Simulation summary

Q: What does rVV10 give for Ge2SiC (P-6m2)?
A: The average volume per atom is 22.6 Å³ per atom.

Task: estimate the PBE result for NiAs-type MoN (P63/mmc).
Answer: density of states within about 0.2 eV of the Fermi energy 0.476 states/eV per atom and average electron speed at the Fermi level 6.841 10⁵ m/s

Q: What does rigid-ion Morse (force field) give for GeSi2O6 (C2) (+2.4% uniaxial strain along [100])?
A: The average volume per atom is 13.9 Å³ per atom.

Task: estimate the r2SCAN+rVV10 result for orthorhombic Co2Si (without spin polarization).
Answer: density of states within about 0.4 eV of the Fermi energy 0.907 states/eV per atom

Task: estimate the PBE result for CrNbS2O10 (P4) (remark: doubtful: it includes the strain energy of another functional's geometry).
Answer: enthalpy of formation -1.62 eV per atom

Task: estimate the PBE result for BaSrTi2O6 (Cm) (-1.5% isotropic strain within the (001) plane).
Answer: average volume per atom 12.9 Å³ per atom

Task: estimate the PBE result for InAl5Sb6 (P31m) (+2.4% biaxial strain in (10-10), no Poisson relaxation).
Answer: mean nearest-neighbor separation 2.743 Å, minimum first-shell coordination distance d_min of Al 2.712 Å and longest Al–X distance (X = first-shell neighbor) 2.770 Å

Q: What does PBEsol give for NbHf3O8 (P2/m) (remark: doubtful)?
A: The density of states within about 0.4 eV of the Fermi energy is 0.271 states/eV per atom.

Task: estimate the optB88-vdW result for TaTiW2 (Pmmm).
Answer: enthalpy of formation -0.03 eV per atom

Task: estimate the PBE result for Cs2Zn3ZrF12 (R-3m).
Answer: enthalpy of formation -2.85 eV per atom

Q: What does MACE-MPA-0 (machine-learned potential) give for Ru2CoPdSi8 (R3m)?
A: The bulk modulus K is 156 GPa.

Q: What does HSE06 give for AuAlS2 (P-3m1)?
A: The calculated VBM–CBM gap is 1.39 eV.